We ran DFT (r2SCAN) on Sc6AgAl2 (space group No. 136) and found that its shortest Sc–Ag bond length is 2.86 Å and its shortest Sc–Al bond length is 2.95 Å.
We ran r2SCAN+rVV10 on the 119Sn Mössbauer spectrum of ZrSnSe4 (space group No. 36) and found that its tin isomer shift referenced to SnO2 or CaSnO3 is 2.46 mm/s, its Mössbauer quadrupole splitting of tin is 1.85 mm/s, its tin electric field gradient (Vzz) is -22.1 ×10²¹ V/m² and its quadrupole asymmetry parameter for tin is 0.26.